r²SCAN+rVV10 predicts that the (20-1) surface of PaOI3 [C2/m] has a specific surface energy of 0.1 J/m2.